| Compound | Method | C-H distance in the transition state (breaking bond) [Å] | Magnitude of the transition state's imaginary frequency (rigid slab) [cm-1] | Net Bader charge on the adsorbate in the transition state [e] | Zero-point correction to the forward barrier [eV] |
|---|---|---|---|---|---|
| *CHCHCCH$_2$O → *CHCHCCHO + *H over Ru(10$\bar{1}$5) | rev-vdW-DF2 | 1.66 | 681 | -1.05 | -0.19 |